First-principles data

We ran r2SCAN + T-matrix and Boltzmann transport on gallium-site strontium in rhombohedral indium gallium zinc oxide [R3m] (ordered model, charge -1, no free-carrier scattering, 1e20 defects/cm³, averaged over directions) (remark: this method missed its lab check on dopants that give free carriers; the defect's scattering is probably a little low; the real, disordered material conducts heat much less well; probably a little high, from the phonon mesh) and found that its relative decrease in lattice thermal conductivity κ_L at 300 K is 24 % and its additional thermal resistivity at 300 K is 13 m K/kW.